Simulation summary

Sr2Mn2O4Te (Pnma) by r²SCAN -> hole mass (along c) 0.28 m_e, hole mass (along a) 1.7 m_e
Sr2HoSbO6 (P21/c) by r²SCAN -> hole mass (at 3° from c) 6.3 m_e, hole mass (at 3° from the normal to the bc plane) 7.4 m_e, hole mass (along b) 7.6 m_e